Simulation summary

Mo5Ge3 (P63/mcm) by r2SCAN+D3 → site-resolved spin magnetic moment of Mo 0.06 μ_B
tetragonal Mo2N by vdW-DF3-opt2 → site-resolved spin magnetic moment of Mo 0.00 μ_B